We ran DFT-PBEsol on Hf3NbN4 (hafnium niobium nitride) (space group R-3m) (remark: without LO-TO splitting) and found that its top zone-centre optical mode is 549 cm^-1.

We ran DFT-PBEsol on intermetallic CaRhBi (space group Pnma) (remark: without LO-TO splitting) and found that its top zone-centre optical mode is 193 cm^-1.

We ran Stillinger-Weber (force field) on Cd6SSe4Te (space group C2) (remark: without LO-TO splitting) and found that its top zone-centre optical mode is 342 cm^-1.

When YIr2O6 (space group P-31m) is calculated with MACE-MPA-0 (machine-learned potential) (remark: not the ground state; without LO-TO splitting), the top zone-centre optical mode is 608 cm^-1.

When Ag2CdSiS3Se (space group Cm) is calculated with DFT-PBEsol (remark: without LO-TO splitting), the top zone-centre optical mode is 491 cm^-1.

When Cr2Ta2C3 (chromium tantalum carbide) (space group C2/m) is calculated with PET-OMat-S (machine-learned potential) (remark: without LO-TO splitting), the top zone-centre optical mode is 730 cm^-1.

When MgSnFeF6 (space group C2) is calculated with DFT-PBEsol (remark: without LO-TO splitting), the top zone-centre optical mode is 433 cm^-1.

We ran MACE-MPA-0+D3(BJ) (machine-learned potential) on Al3As2Sb (space group P63mc) (remark: without LO-TO splitting) and found that its top zone-centre optical mode is 364 cm^-1.